DFT results

Zr<sub>5</sub>TiC<sub>6</sub> (C2/m) / PBEsol / density of states N(E) averaged over approximately E<sub>F</sub> ± 0.4 eV: 0.161 states/eV per atom